DFT results

crystal, system, functional, ionization potential (IP) [eV]
ordered ZrS₁.₅Se₀.₅, nanosheet, PBE, 6.1